With r2SCAN + T-matrix, we obtain for Sn on P's site in zinc-blende GaP (F-43m) (charge -1) (remark: not checked against measurements; the defect's scattering is probably a little low; a weak resonance can come from the cell's size) a phonon frequency at the scattering resonance of 2.1 THz.
With HSE06 (partly with r2SCAN force constants) + T-matrix, we obtain for fluorine at a substitutional site in cubic diamond (C) (in the q = +1 charge state) (remark: not checked against measurements; from a small supercell, whose images affect the defect strongly) a phonon frequency at the scattering resonance of 8.5 THz.